Within TASK, interstitial H near the interface of amorphous Al2O3 on β-Ga2O3(-201) (0.0 Å into the β-Ga2O3 from interface 2, bonded to 1 O at charge +1, bonded to 1 Ga at charge -1) (remark: one site in one model; shallow levels aren't counted; its depth differs with its charge) is found to have a stable charge with the Fermi level at the VBM of β-Ga2O3 of 1 e and a stable charge with the Fermi level at the CBM of β-Ga2O3 of -1 e.